Calculated properties

When ZrGeO4 (Cm) is calculated with PBEsol+U, the electron effective mass m* is 0.60 m0.
When BaSrCa2P2O (I4mm) is calculated with r²SCAN, the electron effective mass m* is 0.28 m0.